Calculated properties

r²SCAN run on Ba24Zr5ReO36 (P-3), (11-20) surface finished: ionization potential = 1.62 eV
r²SCAN run on TiZrGe (P4/nmm, #129), without spin polarization finished: formation energy from the elements = -0.81 eV/atom
r²SCAN run on Pt3Mg5 (C2/m, #12) finished: formation energy from the elements = -0.75 eV/atom
r²SCAN run on K2Mg2O3 (P21/c) finished: modulus of rigidity (G) = 38 GPa, modulus of elasticity = 97 GPa